Simulation summary

| formula | space group | system | functional | remark | result | experiment |
|---|---|---|---|---|---|---|
| TiGa$_{4}$ | Im$\bar{3}$m | non-spin-polarized | r²SCAN | - | ΔE$_{f}$ 0.01 eV atom⁻¹ | - |
| ferric bromide | R$\bar{3}$ | double counting: following, kelvin: 600 | PBEsol+DMFT at 600 K | - | magnetic-ion contribution to the states at the poorer edge of that gap 22 % | - |
| YTh$_{2}$SiN$_{5}$ | Pna2$_{1}$ | - | r²SCAN | - | calculated minimum direct energy gap 2.34 eV | - |
| CaZnAs$_{2}$ | Imm2 | - | r2SCAN+rVV10 | - | net spin moment 0.00 Bohr magnetons per atom | - |
| LuPdAl$_{2}$ | Cmcm | - | r²SCAN | - | theoretical density 7.67 g cm⁻³; E$_{compound}$ − E$_{competing}$ phases -22 meV per atom; cohesive energy E$_{c}$ 4.73 eV atom⁻¹; density of states at the Fermi level 0.38 per eV per atom | - |
| Li$_{4}$SbS$_{2}$Br$_{3}$ | P2$_{1}$/m | - | HSE | - | calculated band-gap energy 2.50 eV | - |
| Cs$_{2}$RbHgF$_{5}$ | Ima2 | - | r²SCAN | - | net spin moment 0.00 Bohr magnetons per atom | - |
| Fe$_{3}$O$_{2}$F$_{5}$ | Cmmm | - | r2SCAN+U fit to orders | - | magnon bandwidth W from a fit to the energies of magnetic configurations 114 meV; Weiss temperature θ from a fit to spin-configuration energies -967 K; magnon velocity from energy mapping 27.7 km s⁻¹; T_N^MF (total-energy mapping) 817 K | - |
| Li$_{3}$ZnGe | R3m | - | r²SCAN | - | bulk elastic modulus 44 GPa | - |
| CsRbAgF$_{6}$ | I$\bar{4}$m2 | - | r²SCAN | the magnetic order is undecided | net spin moment 0.00 Bohr magnetons per atom | - |
| La$_{2}$Ti$_{4}$O$_{11}$ | C2/m | - | r2SCAN+U | - | ΔE$_{f}$ -3.50 eV atom⁻¹ | - |
| Cs$_{4}$PbMnS$_{4}$ | I222 | - | GGA-PBE | - | net spin moment 0.00 Bohr magnetons per atom | - |
| Na$_{3}$Co$_{3}$Te$_{2}$O$_{12}$ | P$\bar{1}$ | - | r2SCAN+rVV10 | - | calculated band-gap energy 0.17 eV | - |
| Tl$_{3}$CdF$_{5}$ | C2/m | - | HSE | - | calculated minimum direct energy gap 3.81 eV | - |
| diiron silicide | Cmcm | - | r²SCAN | - | maximum atomic magnetic moment μ$_{max}$ 2.64 Bohr magnetons; μ$_{0M}$ 1.52 T; absolute spin polarisation at the Fermi level 54 %; FM stabilisation energy against the most favourable competing order 6 meV per magnetic atom | - |
| B-type neodymium(III) oxide | C2/m | - | HSE | 4f levels left out | calculated minimum direct energy gap 5.28 eV | Nd2O3 (C-form, Ia-3): optical gap 4.0 eV (film, 298 K, UV absorption edge) |
| Co$_{2}$Pa$_{2}$O$_{7}$ | Fd$\bar{3}$m | - | r2SCAN+U | - | theoretical density 8.26 g cm⁻³; E$_{compound}$ − E$_{competing}$ phases 145 meV per atom | - |
| CsMnAs | P4/nmm | - | r2SCAN+rVV10 | - | theoretical density 5.15 g cm⁻³; E$_{compound}$ − E$_{competing}$ phases -133 meV per atom; cohesive energy E$_{c}$ 3.11 eV atom⁻¹ | - |
| ScVFeSi$_{2}$ | C2/m | - | r²SCAN | - | net spin moment 0.00 Bohr magnetons per atom | - |
| CuCrF$_{6}$ | P2/c | - | PBE+U | - | ΔE$_{f}$ -2.38 eV atom⁻¹ | - |
| Ca$_{2}$VO$_{4}$ | I4/mmm | - | r²SCAN | - | volume 11.8 Å^3/atom | - |
| PaO$_{2}$I | P$\bar{3}$m1 | - | r2SCAN+rVV10 | - | theoretical density 8.58 g cm⁻³; cohesive energy E$_{c}$ 6.61 eV atom⁻¹ | - |
| CsLiThSe$_{3}$ | Cmcm | - | r²SCAN | - | calculated band-gap energy 2.88 eV | - |
| Sc$_{2}$Ti$_{2}$B$_{5}$C | R$\bar{3}$m | - | r²SCAN | - | net spin moment 0.00 Bohr magnetons per atom | - |